DFT results

[r2SCAN meta-GGA] SrCa3Mg2Se6 (space group C2): mean distance from Ca to its 6 nearest neighbours = 2.950 Å, mean distance from Sr to its 6 nearest neighbours = 3.028 Å
[WC] ordered Na2S0.5Se0.5 (space group P4/mmm): calculated smallest direct gap = 2.152 eV
[r2SCAN meta-GGA] Li2MgBr4 (space group Cmmm), +0.75% shear strain between [100] and [001]: lowest optical phonon at the zone centre (negative if imaginary) = 67.35 cm⁻¹
[DFT-LDA] ruthenium monosilicide (RuSi) (space group P4/nmm): volume = 12.9 Å³/atom
[DFT (PBEsol)] LaCoNiP2 (space group I-4m2), (001) in-plane biaxial strain of +2%: lowest optical phonon at the zone centre (negative if imaginary) = 123.0 cm⁻¹
[DFT-LDA] V2W2C3 (space group Imm2): density of states within about 0.2 eV of the Fermi level = 0.571 states/eV per atom
[HSEsol] Zr2Pt2SnSi (space group R3m): calculated band gap = 1.42 eV
[PET-OMat-S (machine-learned potential)] In2Ga2AsP2Sb (space group P2): shear modulus (Hill average) = 30.73 GPa, Young's modulus (Hill average) = 77.53 GPa, highest zone-centre vibration of the computed cell = 292.8 cm⁻¹, energy of mixing from In2Ga2P3Sb and In2Ga2As3Sb in the Cmm2 structure = 2.668 meV/atom, Poisson's ratio (Hill average) = 0.261, Vickers hardness (empirical estimate) = 4.641 GPa
[r2SCAN+SOC] Ti3IrAgIn3 (space group P-6): energy of formation = -0.38 eV/atom
[PET-OMat-S (machine-learned potential)] CoAuBi3 (space group P21/m) (remark: without LO-TO splitting): top optical phonon = 204 cm-1
[DFT (PBEsol)] Pb4SnSe5 (space group R-3m): calculated band gap = 0.00 eV
[N12] Sc4YAl3N8 (space group R3m): energy of formation = -1.37 eV/atom
[PET-OMAD-S+D3(BJ) (machine-learned potential)] Cu2GaBS4 (space group I-4): volume = 15.5 Å³/atom
[DFT (PBEsol)] In5Sb3As2 (space group C2) (remark: without LO-TO splitting): top optical phonon = 209 cm-1
[r2SCAN meta-GGA] Pb3Hg2SSe4 (space group R3m) (remark: doubtful): hole mass (harmonic mean over directions) = 0.662 m_e
[DFT-LDA] AgCuAl2S4 (space group I-42m): elastic Debye temperature = 340.9 K